Calculated properties

Crystal & Space group & Theory & Result \\
\hline
hexagonal CePtIn & P$\bar{6}$2m, No. 189 & DFT-PBE & density of states within about 0.2 eV of the Fermi energy 1.323 states/eV per atom \\
half-Heusler GdNiSb & - & DFT-PBEsol & bulk modulus K 97 GPa \\